Task: estimate the r²SCAN result for Ba₃LaHf₂Zr₂O₁₂ (space group R3̄).
Answer: density ρ 7.34 g cm⁻³, decomposition energy ΔEd (compound minus competing phases) 58 meV per atom, cohesive energy per atom 6.98 eV per atom and density of states at the Fermi level 0.21 per eV per atom